Task: estimate the PBEsol result for the (010) FeNiB2 surface (space group P21/m, monoclinic) (slab thickness = 7.5 Å) (remark: doubtful).
Answer: mean nearest-neighbor separation 1.918 Å, separation of the film's two opposite outermost atomic planes 5.937 Å and minimum atomic pair distance r_min 1.759 Å

Q: What does rVV10 give for a 2D form of SnCuO2 (space group Cm, monoclinic) (2 layers thick)?
A: The mean nearest-neighbor separation is 1.977 Å, the geometric thickness (center to center of the outermost atoms) is 16.12 Å and the average layer spacing d_avg is 9.675 Å.

Q: What does PBE+D3(BJ) give for a 2D form of MoSeTe (space group P-3m1, trigonal) (1 ML)?
A: The mean nearest-neighbor separation is 2.596 Å, the geometric thickness (center to center of the outermost atoms) is 3.494 Å and the cell parameter a is 3.387 Å.

Q: What does PBE give for the (110) surface plane of monteponite (CdO) (slab thickness = 5.1 Å)?
A: The mean nearest-neighbor separation is 2.331 Å, the separation of the film's two opposite outermost atomic planes is 3.248 Å and the minimum atomic pair distance r_min is 2.319 Å.

Q: What does PBEsol give for the (010) Ti3CrCN3 surface (space group Cm, monoclinic) (slab thickness = 7.5 Å)?
A: The mean nearest-neighbor separation is 1.970 Å, the separation of the film's two opposite outermost atomic planes is 6.057 Å and the minimum atomic pair distance r_min is 1.837 Å.

Task: estimate the PBE result for the (100) RbNiFeAs2 surface (space group I-4m2, tetragonal) (slab thickness = 7.6 Å) (remark: doubtful).
Answer: mean nearest-neighbor separation 2.538 Å, separation of the film's two opposite outermost atomic planes 6.730 Å and minimum atomic pair distance r_min 2.187 Å

Q: What does PBE give for the (001) Fe2TiO5 surface (space group Cmcm, orthorhombic) (slab thickness = 10.1 Å) (remark: not the ground state)?
A: The mean nearest-neighbor separation is 1.893 Å, the separation of the film's two opposite outermost atomic planes is 8.688 Å and the minimum atomic pair distance r_min is 1.786 Å.

Q: What does r2SCAN give for the (100) CsAuO surface (space group Cmcm, orthorhombic) (slab thickness = 8.7 Å)?
A: The mean nearest-neighbor separation is 2.336 Å, the separation of the film's two opposite outermost atomic planes is 5.728 Å and the minimum atomic pair distance r_min is 2.026 Å.

Task: estimate the r2SCAN result for a 2D form of ordered Hf0.75Zr0.25S0.5SeTe0.5.
Answer: mean nearest-neighbor separation 2.640 Å, geometric thickness (center to center of the outermost atoms) 3.372 Å, cell parameter a 7.608 Å, b lattice parameter 13.16 Å, average distance from Hf to its 6 nearest neighbors 2.692 Å and average distance from Zr to its 6 nearest neighbors 2.725 Å

Q: What does PBEsol give for the (100) gamma-Nb4N3 surface (space group I4/mmm, tetragonal) (slab thickness = 6.5 Å)?
A: The mean nearest-neighbor separation is 2.096 Å, the separation of the film's two opposite outermost atomic planes is 4.625 Å and the minimum atomic pair distance r_min is 2.036 Å.

Task: estimate the r2SCAN result for the (0001) surface of Te (space group P3121) (10.0 Å film).
Answer: mean nearest-neighbor separation 2.761 Å, separation of the film's two opposite outermost atomic planes 7.032 Å and minimum atomic pair distance r_min 2.669 Å

Q: What does PBE+D3(BJ) give for a 2D form of β-InSe (3 layers thick)?
A: The mean nearest-neighbor separation is 2.659 Å, the geometric thickness (center to center of the outermost atoms) is 22.12 Å and the average layer spacing d_avg is 8.372 Å.

Task: estimate the r2SCAN result for the (100) TiSiO4 surface (space group C2/m, monoclinic) (slab thickness = 13.3 Å).
Answer: mean nearest-neighbor separation 1.792 Å, separation of the film's two opposite outermost atomic planes 11.95 Å and minimum atomic pair distance r_min 1.663 Å

Task: estimate the PBE+D3(BJ) result for a sheet of HfSeTe (space group P3m1) (1 layer).
Answer: mean nearest-neighbor separation 2.738 Å, geometric thickness (center to center of the outermost atoms) 3.363 Å and cell parameter a 3.817 Å

Q: What does PBEsol give for the (10-10) CuBi surface (space group P63/mmc, hexagonal) (slab thickness = 7.5 Å)?
A: The mean nearest-neighbor separation is 2.609 Å, the separation of the film's two opposite outermost atomic planes is 5.987 Å and the minimum atomic pair distance r_min is 2.483 Å.

Q: What does PBEsol give for the (10-10) wurtzite AlP surface (space group P63mc, hexagonal) (slab thickness = 10.0 Å)?
A: The mean nearest-neighbor separation is 2.323 Å, the separation of the film's two opposite outermost atomic planes is 8.226 Å and the minimum atomic pair distance r_min is 2.256 Å.

Q: What does PBE give for the (100) anti-rutile Ti2N surface (slab thickness = 14.9 Å)?
A: The mean nearest-neighbor separation is 2.061 Å, the separation of the film's two opposite outermost atomic planes is 13.87 Å and the minimum atomic pair distance r_min is 1.979 Å.

Task: estimate the r2SCAN result for the (100) LaRhGe3 surface (space group I4mm, tetragonal) (slab thickness = 4.4 Å).
Answer: mean nearest-neighbor separation 2.610 Å, separation of the film's two opposite outermost atomic planes 2.615 Å and minimum atomic pair distance r_min 2.447 Å

Task: estimate the PBE result for the (010) surface of Sc3InAlN5 (space group Imm2) (4.5 Å film).
Answer: mean nearest-neighbor separation 2.137 Å, separation of the film's two opposite outermost atomic planes 2.658 Å and minimum atomic pair distance r_min 2.026 Å

Q: What does PBE give for the (10-10) NaSrP surface (space group P-62m, hexagonal) (slab thickness = 6.7 Å)?
A: The mean nearest-neighbor separation is 2.898 Å, the separation of the film's two opposite outermost atomic planes is 5.428 Å and the minimum atomic pair distance r_min is 2.847 Å.

Q: What does PBEsol give for the (11-20) Sc3C2F surface (space group P-3m1, trigonal) (slab thickness = 9.9 Å)?
A: The mean nearest-neighbor separation is 2.148 Å, the separation of the film's two opposite outermost atomic planes is 8.040 Å and the minimum atomic pair distance r_min is 2.065 Å.

Task: estimate the PBEsol result for the (11-20) surface of In2AlSb3 (space group P3m1) (4.5 Å film).
Answer: mean nearest-neighbor separation 2.710 Å, separation of the film's two opposite outermost atomic planes 3.038 Å and minimum atomic pair distance r_min 2.627 Å

Q: What does PBEsol give for the (11-20) wurtzite GaSb surface (slab thickness = 4.3 Å)?
A: The mean nearest-neighbor separation is 2.599 Å, the separation of the film's two opposite outermost atomic planes is 2.716 Å and the minimum atomic pair distance r_min is 2.599 Å.

Task: estimate the r2SCAN result for the (001) Pd surface (space group Fd-3m, cubic) (slab thickness = 4.8 Å).
Answer: mean nearest-neighbor separation 2.589 Å, separation of the film's two opposite outermost atomic planes 3.631 Å and minimum atomic pair distance r_min 2.487 Å

Task: estimate the PBEsol result for the (10-10) CoAg surface (space group R-3m, rhombohedral) (slab thickness = 4.6 Å).
Answer: mean nearest-neighbor separation 2.412 Å, separation of the film's two opposite outermost atomic planes 3.192 Å and minimum atomic pair distance r_min 2.206 Å

Q: What does PBE give for the (0001) hcp Ni surface (slab thickness = 16.3 Å)?
A: The mean nearest-neighbor separation is 2.476 Å, the separation of the film's two opposite outermost atomic planes is 14.25 Å and the minimum atomic pair distance r_min is 2.470 Å.

Q: What does r2SCAN give for the (100) InI surface (space group Cmcm, orthorhombic) (slab thickness = 7.1 Å)?
A: The mean nearest-neighbor separation is 3.110 Å, the separation of the film's two opposite outermost atomic planes is 4.686 Å and the minimum atomic pair distance r_min is 2.972 Å.

Q: What does r2SCAN give for the (100) KMgBi surface (space group P4/nmm, tetragonal) (slab thickness = 9.7 Å)?
A: The mean nearest-neighbor separation is 3.114 Å, the separation of the film's two opposite outermost atomic planes is 7.537 Å and the minimum atomic pair distance r_min is 2.826 Å.

Task: estimate the PBE result for the (110) CsRbSnBr6 surface (space group F-43m, cubic) (slab thickness = 3.9 Å).
Answer: mean nearest-neighbor separation 2.867 Å, separation of the film's two opposite outermost atomic planes 3.765 Å and minimum atomic pair distance r_min 2.658 Å

Q: What does PBE give for the (0001) Mn3Ir surface (space group P63/mmc, hexagonal) (slab thickness = 8.1 Å) (remark: doubtful)?
A: The mean nearest-neighbor separation is 2.379 Å, the separation of the film's two opposite outermost atomic planes is 6.063 Å and the minimum atomic pair distance r_min is 2.334 Å.

Q: What does PBE give for the (110) Tl2WCl6 surface (space group Fm-3m, cubic) (slab thickness = 10.7 Å)?
A: The mean nearest-neighbor separation is 2.586 Å, the separation of the film's two opposite outermost atomic planes is 10.35 Å and the minimum atomic pair distance r_min is 2.357 Å.

Task: estimate the PBE result for the (11-20) ordered Sc0.5In0.5N surface (space group R-3m, rhombohedral) (slab thickness = 8.2 Å).
Answer: mean nearest-neighbor separation 2.189 Å, separation of the film's two opposite outermost atomic planes 6.553 Å and minimum atomic pair distance r_min 2.081 Å